Computed values

When monoclinic Ge2H7NS in Cc, #9 is calculated with r2SCAN+rVV10, the density is 2.370 g/cm³, the mean distance to the nearest neighbour is 1.409 Å, the lattice constant a is 6.007 Å, the lattice constant b is 10.81 Å, the lattice constant c is 8.566 Å and the β of the conventional cell is 90.44 °.
We ran Stillinger-Weber (force field) on tetragonal Zn2Hg3S5 in I-4m2, #119 (under uniaxial strain of -0.5% in the [001] direction) and found that its volume is 22.8 Å³/atom.